First-principles data

Calculations on LiMn4Ir2Pt4Cu (P4/mmm) with r2SCAN meta-GGA yield a highest magnetic moment on any atom of 3.79 Bohr magnetons, a μ_0M_s of 0.00 T, a spin polarization ratio at the Fermi energy (absolute value) of 0.00 % and an E(lowest non-FM order) − E(FM) of -195 meV per magnetic atom. Calculations on Ba1 F7 La1 Mn1 (P21, #4) with r2SCAN+U yield a mass per unit volume of 5.23 g/cc and a ΔE vs. competing phases of 49 meV/atom. Calculations on Ga1 Pt1 (P213, #198) with r2SCAN meta-GGA yield a B0 of 192 GPa. Calculations on C24H20O2N8S16 (P-1, #2) with HSE06+D3 yield a calculated Eg of 0.69 eV. With HSE06 hybrid DFT, we obtain for Mn3 Mo1 N4 (I-42m, #121) a calculated Eg of 1.68 eV. With r2SCAN meta-GGA, we obtain for F6 Hg1 S1 Si1 (P-1, #2) (no spin) a cell volume per atom of 13.7 Å³ per atom. Calculations on Ba7 Ir2 O14 (C2, #5) with r2SCAN meta-GGA yield a highest magnetic moment on any atom of 1.14 Bohr magnetons, a μ_0M_s of 0.00 T and an E(lowest non-FM order) − E(FM) of -25.8 meV per magnetic atom. With r2SCAN+rVV10, we obtain for O6 Si1 Te1 Tl2 (P-31c, #163) a net magnetization of 0.00 μB per atom. With rev-vdW-DF2, we obtain for Na2 Se3 Sn2 (C2/c, #15) a net magnetization of 0.00 μB per atom. Calculations on Au1 Ge1 O5 Sc1 (P212121, #19) with r2SCAN+rVV10 yield a formation enthalpy of -2.00 eV atom⁻¹. With r2SCAN meta-GGA, we obtain for K2 O3 Sn1(0 1 1) (Pnma, #62) an ionisation energy of 3.67 eV. Calculations on antifluorite Be2C with derived from diffusion Monte Carlo on cohesion (with LDA's fixed nodes) and from the RPA on formation and cohesion (on r2SCAN's orbitals) yield a RPA underestimate of E_coh of 0.20 eV atom⁻¹.